{"formula": "Sc-Ru-Rh compound Sc3RuRh2", "sg": "P4/mmm", "xc": "DFT-r2SCAN", "field gradient Vzz (Ru) [×10²¹ V/m²]": 2.70, "field gradient's asymmetry (Ru)": 0.00, "quadrupole coupling size (Ru) [MHz]": 30.1, "highest NQR line (Ru) [MHz]": 9.02, "field gradient Vzz (Rh) [×10²¹ V/m²]": -1.52, "field gradient's asymmetry (Rh)": 0.00}
{"formula": "ZrRu3B", "sg": "Pm-3m", "xc": "DFT-r2SCAN", "interband ε2 (3 eV)": 39, "interband ε2 (5 eV)": 11}
{"formula": "Sr2Cu2TeO6Br2", "sg": "P21/c", "xc": "r2SCAN shifted to the HSE06 gap", "onset of direct absorption at 1 per μm [eV]": 3.91, "calculated onset above band gap [eV]": 0.08, "onset of direct absorption at 10 per μm [eV]": 3.95, "direct absorption at 589 nm [per μm]": 0.00, "efficiency of an ideal solar cell 0.5 μm thick by direct absorption [%]": 0.1}
{"formula": "hexagonal perovskite Ba3Cr2WO9", "xc": "r2SCAN+U", "elastic constant (C11) [GPa]": 254, "elastic constant (C12) [GPa]": 81.0, "elastic constant (C13) [GPa]": 77.0, "elastic constant (C33) [GPa]": 286, "elastic constant (C44) [GPa]": 80.7}
{"formula": "BiCr3(BO3)4", "sg": "R32", "xc": "r2SCAN+U", "quadrupole coupling size (Cr) [MHz]": 3.28, "highest NQR line (Cr) [MHz]": 1.79}
{"formula": "NH4(HF)4F", "sg": "I41/a", "xc": "r2SCAN+rVV10", "energy above hull [meV/atom]": 3, "cohesive energy [eV/atom]": 3.40, "density [g/cm³]": 1.53}
{"formula": "rubidium lithium aluminum antimonide (Rb2LiAlSb2)", "sg": "Ibam", "xc": "r2SCAN+rVV10", "electron mass (along c) [m_e]": 0.48, "electron mass (along a) [m_e]": 0.77, "electron mass (along b) [m_e]": 1.2}
{"formula": "In4SeS3", "sg": "Pmn21", "xc": "r2SCAN+rVV10", "gap slope with pressure [meV/GPa]": -430, "calculated gap slope with log volume [eV]": 6.26, "calculated least direct gap slope with log volume [eV]": 3.48, "hydrostatic bulk modulus [GPa]": 14.6}